Computed values

ZrO₂:Y (Pca2₁, 6.25% cation-site substitution, 1.56% of O sites vacant for charge balance), (001) epitaxial film, biaxial strain of +2%, alloy modelled by one Zr₃₀Y₂O₆₃ SQS, spatially uniform switching where the spacer layers turn polar and the polar layers turn into spacers by PBEsol (remark: the same calculation in r2SCAN+rVV10 missed its lab check; real films switch at far lower fields) => homogeneous-switching coercive field from the path's steepest slope, forward 22.2 MV/cm, intrinsic coercive field from the maximum slope of the switching path, backward 25.1 MV/cm
lutetium-doped wurtzite AlN (33.3% of cation sites), (0001)-oriented film at -1% epitaxial strain, biaxial, one Al₃₂Lu₁₆N₄₈ special quasirandom structure, uniform switching through the hexagonal layered (h-BN-type) phase by r2SCAN (remark: the same calculation in r2SCAN+rVV10 missed its lab check; real films switch at far lower fields) => homogeneous-switching coercive field from the path's steepest slope, forward 32.6 MV/cm, intrinsic coercive field from the maximum slope of the switching path, backward 32.6 MV/cm
Hf₀.₅Zr₀.₅O₂:Lu (Pca2₁, 6.25% cation-site substitution, 1.56% of O sites vacant for charge balance), σ = 0, Hf₁₅Zr₁₅Lu₂O₆₃ SQS (one configuration), homogeneous P reversal through Pbcm, O anions traversing the metal planes by LDA (remark: the same calculation in r2SCAN+rVV10 missed its lab check; real films switch at far lower fields) => homogeneous-switching coercive field from the path's steepest slope, forward 18.3 MV/cm, intrinsic coercive field from the maximum slope of the switching path, backward 16.6 MV/cm
HfO₂:Be (Pca2₁, 6.25% cation-site substitution, 3.12% of O sites vacant for charge balance), mechanically free, single SQS configuration Hf₃₀Be₂O₆₂, uniform polarization flip, spacer layers turn polar and polar layers turn into spacers by PBEsol (remark: the same calculation in r2SCAN+rVV10 missed its lab check; another path to the same state is lower; real films switch at far lower fields) => homogeneous-switching coercive field from the path's steepest slope, forward 18.4 MV/cm, intrinsic coercive field from the maximum slope of the switching path, backward 14.0 MV/cm